DFT results

bare W(110), Cl atom (in Cl3MoO; bonded to Mo, and to W of the surface) of the adsorbed product of the step MoOCl4 → MoOCl3* + Cl*, coverage 0.88 per nm² by PBEsol ΔSCF on r2SCAN+rVV10 geometries (remark: not checked against measurements; not fully relaxed in its magnetic state; the product may have lower forms) => Cl 2p3/2 CLS vs. Mo-bonded Cl in gas-phase MoOCl4 (WF of the adsorbate-free surface added) -2.13 eV
Q³ α-cristobalite SiO2(101) surface (4.9 SiOH nm⁻²), band of the bend of OH bonded to Hf and Si (one mode per cell) at the reacting site after the step Hf-O-H* + SiCl4 → Hf-O-SiCl3* + HCl (earlier: HfCl4 binds at O-H and loses Cl as HCl, then H2O replaces the grafted group's Cl with OH, releasing HCl (three times)), lateral cell size 1.6 nm² by rev-vdW-DF2 (remark: such values missed their lab check in r2SCAN+rVV10; the product may have lower forms) => wave number (harmonic) 989 cm⁻¹